monoclinic AlIn2PSb2 (No. 8), at 4 GPa by HSE06 => longest Sb bond length in the first coordination shell 2.771 angstrom, volume change -6.072 %
Rb4Li2BiSb (Amm2), -1.5% uniaxial strain along [001] by HSE06 => longest Sb bond length in the first coordination shell 2.673 angstrom, average transverse strain 0.462 %
orthorhombic ordered In0.8Ga0.2Sb (No. 44), +2.4% biaxial strain in the (001) plane by r2SCAN => longest Sb bond length in the first coordination shell 2.865 angstrom, lattice strain Δd/d0 of the (001) planes -2.469 %
orthorhombic CuZnPt2Ba4Sb4 (No. 44), -1% uniaxial strain along [001] by r2SCAN => longest Sb bond length in the first coordination shell 2.710 angstrom, average transverse strain 0.300 %
orthorhombic ScSbO4 (No. 65), +0.8% uniaxial strain along [010] by r2SCAN => longest Sb bond length in the first coordination shell 2.031 angstrom, average transverse strain -0.083 %
orthorhombic GaIn4AsSb4 (No. 44), -1.2% biaxial strain in the (001) plane by r2SCAN => longest Sb bond length in the first coordination shell 2.810 angstrom, lattice strain Δd/d0 of the (001) planes 1.223 %
monoclinic Sb2SSeTe (No. 11), +3% biaxial strain in the (010) plane by r2SCAN+D3(BJ) (remark: doubtful) => longest Sb bond length in the first coordination shell 3.342 angstrom
orthorhombic AlGaB2Sb4 (No. 25), +3% biaxial strain in the (001) plane by r2SCAN => longest Sb bond length in the first coordination shell 2.630 angstrom, lattice strain Δd/d0 of the (001) planes -2.094 %
Co2SbAsS2 (P21), +1% uniaxial strain along [001] by HSE06 => longest Sb bond length in the first coordination shell 2.483 angstrom, average transverse strain -0.114 %
SbNO (Cc), +0.5% biaxial strain in the (001) plane by r2SCAN => longest Sb bond length in the first coordination shell 1.941 angstrom, lattice strain Δd/d0 of the (001) planes -0.546 %